DFT results

| crystal | system | functional | remark | Franck–Condon (vertical) transition level from charge +3 to +4, above Ev of a-InGaZn4O7 [eV] | energy gained by relaxing the defect in charge state +4 from the geometry of charge state +3 [eV] | configuration-coordinate difference ΔQ between the +4 and +3 charge states [amu^½ Å] |
|---|---|---|---|---|---|---|
| O-site N near the a-HfO2/a-InGaZn4O7 interface | site with 2 Hf and 1 Zn neighbors in amorphous InGaZn4O7, 0.2 Å away from interface 2 | hybrid DFT (HSE06) | one site in one model; the glass itself may hold the carrier; includes a wider rearrangement of the stack; not converged with the cell's size; this method missed its lab check; includes rebonding | 0.65 | 1.46 | 4.9 |